[PET-MAD-S 1.6 (machine-learned potential)] Al1 W1 Zr2 [P4/mmm, tetragonal]: elastic stiffness constant C44 = 43.48 GPa, Poisson's ratio νH in the Hill approximation = 0.343, speed of sound (longitudinal, polycrystalline) = 4.388 km/s, transverse acoustic velocity vT in polycrystalline form = 2.147 km/s, elastic-constant Debye temperature TD = 267.8 K
[PET-OMat-S (machine-learned potential)] Bi1 O3 V1 [R3c, rhombohedral]: elastic stiffness constant C44 = 42.17 GPa, Poisson's ratio νH in the Hill approximation = 0.339, speed of sound (longitudinal, polycrystalline) = 4.693 km/s, transverse acoustic velocity vT in polycrystalline form = 2.316 km/s, elastic-constant Debye temperature TD = 329.4 K
[PBEsol] Fe1 Rh1 Tl1 Zr1 [F-43m, cubic]: elastic stiffness constant C44 = 91.23 GPa, Poisson's ratio νH in the Hill approximation = 0.318, speed of sound (longitudinal, polycrystalline) = 4.892 km/s, transverse acoustic velocity vT in polycrystalline form = 2.527 km/s, elastic-constant Debye temperature TD = 333.9 K
[MACE-MPA-0 (machine-learned potential)] Mo2 Ru5 Ti3 [P4/mmm, tetragonal]: elastic stiffness constant C44 = 85.32 GPa, Poisson's ratio νH in the Hill approximation = 0.332, speed of sound (longitudinal, polycrystalline) = 6.326 km/s, transverse acoustic velocity vT in polycrystalline form = 3.174 km/s, elastic-constant Debye temperature TD = 433.0 K
[r2SCAN] L21 TiNi₂Ga: elastic stiffness constant C44 = 102.0 GPa, Poisson's ratio νH in the Hill approximation = 0.352, speed of sound (longitudinal, polycrystalline) = 5.807 km/s, transverse acoustic velocity vT in polycrystalline form = 2.773 km/s, elastic-constant Debye temperature TD = 400.9 K
[SevenNet-l3i5 (machine-learned potential)] SrNiCuSi [R3m]: elastic stiffness constant C44 = 15.75 GPa, Poisson's ratio νH in the Hill approximation = 0.311, speed of sound (longitudinal, polycrystalline) = 4.413 km/s, transverse acoustic velocity vT in polycrystalline form = 2.309 km/s, elastic-constant Debye temperature TD = 287.9 K
[PET-OMat-S (machine-learned potential)] BaPdSb [P63/mmc]: elastic stiffness constant C44 = 18.43 GPa, Poisson's ratio νH in the Hill approximation = 0.342, speed of sound (longitudinal, polycrystalline) = 3.331 km/s, transverse acoustic velocity vT in polycrystalline form = 1.632 km/s, elastic-constant Debye temperature TD = 174.3 K
[MEAM (force field)] Fe3Co4 [I4/mmm]: elastic stiffness constant C44 = 158.3 GPa, Poisson's ratio νH in the Hill approximation = 0.327, speed of sound (longitudinal, polycrystalline) = 6.264 km/s, transverse acoustic velocity vT in polycrystalline form = 3.177 km/s, elastic-constant Debye temperature TD = 468.7 K
[MACE-MPA-0 (machine-learned potential)] Ca5 Cd4 Sn1 [P4/mmm, tetragonal]: elastic stiffness constant C44 = 26.01 GPa, Poisson's ratio νH in the Hill approximation = 0.244, speed of sound (longitudinal, polycrystalline) = 3.454 km/s, transverse acoustic velocity vT in polycrystalline form = 2.009 km/s, elastic-constant Debye temperature TD = 217.2 K
[MACE-MPA-0 (machine-learned potential)] Fe1 Pd1 S2 [P-6m2, hexagonal]: elastic stiffness constant C44 = 15.00 GPa, Poisson's ratio νH in the Hill approximation = 0.387, speed of sound (longitudinal, polycrystalline) = 4.324 km/s, transverse acoustic velocity vT in polycrystalline form = 1.855 km/s, elastic-constant Debye temperature TD = 251.2 K
[PET-OMat-S (machine-learned potential)] Ga2 Ni1 Ta1 [P4/mmm, tetragonal]: elastic stiffness constant C44 = 85.83 GPa, Poisson's ratio νH in the Hill approximation = 0.305, speed of sound (longitudinal, polycrystalline) = 4.743 km/s, transverse acoustic velocity vT in polycrystalline form = 2.512 km/s, elastic-constant Debye temperature TD = 342.3 K
[PET-OMat-S (machine-learned potential)] B2 Ta3 [P4/mbm, tetragonal]: elastic stiffness constant C44 = 188.1 GPa, Poisson's ratio νH in the Hill approximation = 0.231, speed of sound (longitudinal, polycrystalline) = 5.782 km/s, transverse acoustic velocity vT in polycrystalline form = 3.421 km/s, elastic-constant Debye temperature TD = 483.2 K
[EAM (force field)] ordered Mo₀.₅W₀.₅Al₅ [P312, trigonal]: elastic stiffness constant C44 = 14.43 GPa, Poisson's ratio νH in the Hill approximation = 0.364, speed of sound (longitudinal, polycrystalline) = 4.642 km/s, transverse acoustic velocity vT in polycrystalline form = 2.145 km/s, elastic-constant Debye temperature TD = 279.8 K
[SevenNet-0 (machine-learned potential)] Cd3 Hg4 Se2 Te5 [R3m, rhombohedral]: elastic stiffness constant C44 = 8.16 GPa, Poisson's ratio νH in the Hill approximation = 0.379, speed of sound (longitudinal, polycrystalline) = 2.690 km/s, transverse acoustic velocity vT in polycrystalline form = 1.187 km/s, elastic-constant Debye temperature TD = 122.2 K
[MACE-MPA-0 (machine-learned potential)] La2NiAl4Si2 [I4/mmm]: elastic stiffness constant C44 = 37.02 GPa, Poisson's ratio νH in the Hill approximation = 0.250, speed of sound (longitudinal, polycrystalline) = 5.445 km/s, transverse acoustic velocity vT in polycrystalline form = 3.145 km/s, elastic-constant Debye temperature TD = 383.6 K
[EAM (force field)] Fe2Co5Ni [I4/mmm]: elastic stiffness constant C44 = 100.5 GPa, Poisson's ratio νH in the Hill approximation = 0.350, speed of sound (longitudinal, polycrystalline) = 5.203 km/s, transverse acoustic velocity vT in polycrystalline form = 2.500 km/s, elastic-constant Debye temperature TD = 373.7 K
[SevenNet-l3i5 (machine-learned potential)] As4 In7 Sb3 [R3, rhombohedral]: elastic stiffness constant C44 = 15.14 GPa, Poisson's ratio νH in the Hill approximation = 0.324, Vickers hardness (empirical model) = 2.515 GPa, speed of sound (longitudinal, polycrystalline) = 3.454 km/s, transverse acoustic velocity vT in polycrystalline form = 1.762 km/s, elastic-constant Debye temperature TD = 184.2 K
[PBEsol] Sc2Rh4SnGe [P4/nmm]: elastic stiffness constant C44 = 87.26 GPa, Poisson's ratio νH in the Hill approximation = 0.314, speed of sound (longitudinal, polycrystalline) = 5.519 km/s, transverse acoustic velocity vT in polycrystalline form = 2.875 km/s, elastic-constant Debye temperature TD = 385.4 K
[MACE-MPA-0 (machine-learned potential)] Cr1 F6 In1 [R-3, rhombohedral]: elastic stiffness constant C44 = 41.32 GPa, Poisson's ratio νH in the Hill approximation = 0.111, speed of sound (longitudinal, polycrystalline) = 4.140 km/s, transverse acoustic velocity vT in polycrystalline form = 2.739 km/s, elastic-constant Debye temperature TD = 366.2 K
[PET-MAD-S 1.6 (machine-learned potential)] GaAl2B2Sb5 [R3m]: elastic stiffness constant C44 = 34.28 GPa, Poisson's ratio νH in the Hill approximation = 0.246, Vickers hardness (empirical model) = 5.842 GPa, speed of sound (longitudinal, polycrystalline) = 4.750 km/s, transverse acoustic velocity vT in polycrystalline form = 2.757 km/s, elastic-constant Debye temperature TD = 313.2 K
[MACE-MPA-0 (machine-learned potential)] C2 Cu1 Ge1 Mo4 [P-6m2, hexagonal], at the lattice parameters of Mo₄AuGeC₂: elastic stiffness constant C44 = 70.84 GPa, Poisson's ratio νH in the Hill approximation = 0.310, speed of sound (longitudinal, polycrystalline) = 5.332 km/s, transverse acoustic velocity vT in polycrystalline form = 2.799 km/s, elastic-constant Debye temperature TD = 393.4 K
[PBEsol] Mn1 Ni4 Pt3 [P4/mmm, tetragonal] (remark: not the ground state): elastic stiffness constant C44 = 125.8 GPa, Poisson's ratio νH in the Hill approximation = 0.323, speed of sound (longitudinal, polycrystalline) = 4.764 km/s, transverse acoustic velocity vT in polycrystalline form = 2.435 km/s, elastic-constant Debye temperature TD = 349.6 K
[PET-MAD-S 1.6 (machine-learned potential)] In1 Mg4 Pd3 [P4/mmm, tetragonal]: elastic stiffness constant C44 = 58.82 GPa, Poisson's ratio νH in the Hill approximation = 0.335, speed of sound (longitudinal, polycrystalline) = 4.281 km/s, transverse acoustic velocity vT in polycrystalline form = 2.133 km/s, elastic-constant Debye temperature TD = 277.0 K
[PET-OMat-S (machine-learned potential)] Co3 Mo1 Si4 [R3, rhombohedral]: elastic stiffness constant C44 = 90.40 GPa, Poisson's ratio νH in the Hill approximation = 0.296, speed of sound (longitudinal, polycrystalline) = 6.744 km/s, transverse acoustic velocity vT in polycrystalline form = 3.631 km/s, elastic-constant Debye temperature TD = 525.8 K
[PET-OMAD-S (machine-learned potential)] Mg3PtAu2 [P4/mmm]: elastic stiffness constant C44 = 63.63 GPa, Poisson's ratio νH in the Hill approximation = 0.383
[MACE-MPA-0+D3(BJ) (machine-learned potential)] Si1 Te3 Y1 [P-31m, trigonal]: elastic stiffness constant C44 = 8.92 GPa, Poisson's ratio νH in the Hill approximation = 0.218
[SevenNet-0 (machine-learned potential)] Fe2Cu3Ge [P63/mmc]: elastic stiffness constant C44 = 38.23 GPa, Poisson's ratio νH in the Hill approximation = 0.330, speed of sound (longitudinal, polycrystalline) = 5.030 km/s, transverse acoustic velocity vT in polycrystalline form = 2.533 km/s, elastic-constant Debye temperature TD = 364.0 K
[MACE-MPA-0 (machine-learned potential)] ordered Ba₀.₅Ca₀.₅CoSi [P4mm, tetragonal] (remark: doubtful: it relaxed to a cell whose proportions differ from the given one's by over 8%): elastic stiffness constant C44 = 19.59 GPa, Poisson's ratio νH in the Hill approximation = 0.236, speed of sound (longitudinal, polycrystalline) = 3.938 km/s, transverse acoustic velocity vT in polycrystalline form = 2.314 km/s, elastic-constant Debye temperature TD = 272.5 K
[PET-OMAD-S (machine-learned potential)] Bi1 In1 Pd2 Zr2 [I-42d, tetragonal]: elastic stiffness constant C44 = 50.87 GPa, Poisson's ratio νH in the Hill approximation = 0.310, speed of sound (longitudinal, polycrystalline) = 4.369 km/s, transverse acoustic velocity vT in polycrystalline form = 2.291 km/s, elastic-constant Debye temperature TD = 274.3 K
[MACE-MPA-0 (machine-learned potential)] Ge4 Pt1 V2 [R-3m, rhombohedral]: elastic stiffness constant C44 = 97.42 GPa, Poisson's ratio νH in the Hill approximation = 0.308, speed of sound (longitudinal, polycrystalline) = 4.825 km/s, transverse acoustic velocity vT in polycrystalline form = 2.541 km/s, elastic-constant Debye temperature TD = 329.7 K
[SevenNet-l3i5 (machine-learned potential)] Al7 As3 P4 [R3m, rhombohedral]: elastic stiffness constant C44 = 31.47 GPa, Poisson's ratio νH in the Hill approximation = 0.295, Vickers hardness (empirical model) = 5.524 GPa, speed of sound (longitudinal, polycrystalline) = 6.572 km/s, transverse acoustic velocity vT in polycrystalline form = 3.544 km/s, elastic-constant Debye temperature TD = 421.0 K
[PET-OMat-S (machine-learned potential)] ZrNbAg12Sb2 [I4/mmm], on the lattice of ZrNbPd12Sb2: elastic stiffness constant C44 = 77.19 GPa, Poisson's ratio νH in the Hill approximation = 0.401